First-principles data

According to LDA on r2SCAN+rVV10 geometries, a free-standing (001) film of 6 cation layers cut from polar orthorhombic (Pca21) Hf0.5Zr0.5O2 (polar axis c, Hf and Zr in alternate planes, 1×2 cell, with 2 × (OH⁻ added on the positive face and H⁺ added on the negative face), doped with 1 Ge for Hf per 53 Å² cell, dopants in the outermost cation layer at the polarization's positive face) (remark: the same calculation in r2SCAN+rVV10 missed its lab check) has a segregation energy from the film's middle (negative if favorable) of -1.133 eV per Ge.